HSE06 run on interstitial hydrogen in amorphous indium tungsten zinc oxide (In:W:Zn = 3:1:2), number of atoms: 155, sample index: 5, Fermi level: CBM, reference: ½H2 (remark: a learned potential made the glass; not checked against measurements; includes a lasting rearrangement of the glass) finished: formation energy of the charge -1 defect at its most stable site as an OH group with two electrons trapped alongside = -1.47 eV
r2SCAN+rVV10//rev-vdW-DF2 run on SiH2Cl2* dissociating to SiH2Cl* + Cl* on Co/Si-terminated CoSi(100) at 0.6 iPr-dad/nm², 1.56 nm² cell, iPr-dad: 1,4-diisopropyl-1,4-diazabutadiene (remark: the same calculation in rev-vdW-DF2 missed its lab check on clean surfaces' barriers; the energy of spin polarization is rev-vdW-DF2's; an adsorbed state may be short-lived; the barrier may be far too high, as the path may not begin at the reactant's lowest pose; the slab's lower magnetic state isn't used) finished: activation barrier relative to the adsorbed reactant = 0.48 eV
r2SCAN+rVV10 on rescaled rev-vdW-DF2 geometries run on C in place of one Ti atom in the top plane of the Ti(0001) surface, C relaxes off the site (remark: the same calculation in rev-vdW-DF2 missed its lab check on pure metals; magnetic, but relaxed without spin; reference state: metastable, as a structure with a displaced host atom lies over 1 eV lower) finished: segregation energy E_seg with respect to the same type of site at a depth of 4.5 Å (negative if this site is favoured) = -1.76 eV
transition-state theory on HSE06-D3(BJ)//r2SCAN+rVV10 run on otherwise clean (10-10)-oriented GaN surface, reaction NH3(g) + CH3* → NH2* + CH4(g) (exchange with a surface group; the molecule's H atom bonds to the surface group's C atom, and the rest of the molecule stays on the surface) at a surface B atom next to N, H on an adjacent N, 1.32 nm² surface cell (remark: not checked against measurements) finished: log10 of the rate in s⁻¹ per unoccupied site for gas-phase reactant at 1 Torr crossing the barrier at 700 °C = 0.9, log10 of the rate in s⁻¹ per unoccupied site for gas-phase reactant at 1 Torr crossing the barrier at 900 °C = 1.2, log10 of the rate in s⁻¹ per unoccupied site for gas-phase reactant at 1 Torr crossing the barrier at 1100 °C = 1.5, log10[k(700 °C)/s⁻¹], starting from the adsorbed state = 3.9, log10[k(900 °C)/s⁻¹], starting from the adsorbed state = 5.6, log10[k(1100 °C)/s⁻¹], starting from the adsorbed state = 6.8